Simulation summary

orthorhombic HfCaO3 was studied in r2SCAN+rVV10 (remark: this method missed its lab check), where its calculated band gap equals 5.05 eV.
Within RPBE//rev-vdW-DF2, atomic hydrogen adsorbed as a layer on Ni(111) (cell cross-section 0.85 nm^2) (remark: not checked against measurements) is found to have a ΔEf per adsorbate at 16.5 nm^-2 vs. H2(g), mean of -0.37 eV, a ΔEf per adsorbate at 18.9 nm^-2 vs. H2(g), mean of -0.36 eV and a ΔEf per adsorbate at 23.6 nm^-2 vs. H2(g), mean of -0.23 eV.